Simulation summary

formula, system, functional, remark, +2/+1 trap level above the valence band edge of amorphous In₂O₃ [eV]
N-decorated O vacancy near the interface of amorphous HfO₂ on amorphous In₂O₃, 1.3 Å from interface 1 on the amorphous In₂O₃ side, HISS, one site in one model; a metastable level in HSE06; the glass itself may hold the carrier; includes a wider rearrangement of the stack; the same calculation in HSE06 missed its lab check, 2.76